r²SCAN gives an O atom (bonded to 2 In and 1 Zn; 3.09 Å from the defect) at interstitial H (charge +1; as a hydroxyl; nearest metals Ga at 2.5 Å, Zn at 2.5 Å, Ga at 2.7 Å, Ga at 3.4 Å and In at 3.4 Å) in amorphous InGaZnO4 cooled from the melt at 270 K/ps (remark: not checked against measurements; a learned potential made the glass; without the cell's charged background, about 0.2 eV higher per unit of positive charge; with the core hole its sign may differ) an initial-state O 1s binding-energy shift (relative to its element's mean in the defect-free film) of -0.22 eV and an initial-state O 1s binding-energy shift (relative to the same atom without the defect) of 0.11 eV.